monoclinic lanthanum orthovanadate by OFR2 (remark: doubtful: it includes the strain energy of another functional's geometry) => enthalpy of formation -3.15 eV atom⁻¹